formula & symmetry & system & functional & result \\
\hline
ordered InSn$_{0.5}$Ge$_{0.5}$Te$_2$ & P2/m, #10 & - & DFT (LDA) & DOS within ~0.4 eV of E$_F$ 0.406 states/eV per atom \\
ScHfIrRh & F$\bar{4}$3m, #216 & Ni atom occupying a Rh lattice site ($\mathrm{Ni_{Rh}}$), 1-in-8 replacement & DFT (PBEsol) & DOS within ~0.4 eV of E$_F$ 0.623 states/eV per atom \\
LaAl$_3$Ge$_2$ & P6$_3$/mmc, #194 & neutral missing Ge atom ($\mathrm{V_{Ge}}$), 48-atom supercell & hybrid DFT (HSE06) & DOS within ~0.4 eV of E$_F$ 0.356 states/eV per atom \\
Y2FeGa6 & Fm-3m & - & DFT (LDA) & DOS within ~0.4 eV of E$_F$ 0.482 states/eV per atom; spin polarisation in the vicinity of the Fermi level -34.46 %; maximum spin magnetic moment on a single atom 1.209 μ_B; magnetocrystalline anisotropy energy (positive for an easy axis) 0.000 meV per atom; MAE density (easy axis if positive) 0.000 MJ/m³; orbital moment of the most magnetic element 0.088 μ_B \\
Ti$_3$N & R$\bar{3}$c, #167 & - & N12 & DOS within ~0.4 eV of E$_F$ 0.861 states/eV per atom \\
SnGe3 & R-3m & - & r²SCAN+SOC & DOS within ~0.4 eV of E$_F$ 0.053 states/eV per atom \\
IrSn$_2$ & Fm$\bar{3}$m, #225 & - & r²SCAN+SOC & DOS within ~0.4 eV of E$_F$ 0.401 states/eV per atom \\
ordered Hf$_{0.5}$Zr$_{0.5}$Al$_2$ & F$\bar{4}$3m, #216 & Nb atom occupying a Zr lattice site ($\mathrm{Nb_{Zr}}$), 1-in-4 replacement & LAK & DOS within ~0.4 eV of E$_F$ 0.364 states/eV per atom \\
NbO-type MoN & - & O atom occupying a N lattice site ($\mathrm{O_{N}}$), 1-in-12 replacement & PBEsol+D3(BJ)-ATM & DOS within ~0.4 eV of E$_F$ 0.374 states/eV per atom \\
TaNi$_3$ & Pm$\bar{3}$n, #223 & - & HSEsol & DOS within ~0.4 eV of E$_F$ 0.514 states/eV per atom \\
Zr$_2$ZnPd$_8$Ag & I4mm, #107 & middle pair & hybrid DFT (HSE06) & DOS within ~0.4 eV of E$_F$ 0.157 states/eV per atom \\
Ca$_2$MgAg$_4$Al$_3$ & P$\bar{4}$m2, #115 & - & hybrid DFT (HSE06) & DOS within ~0.4 eV of E$_F$ 0.428 states/eV per atom \\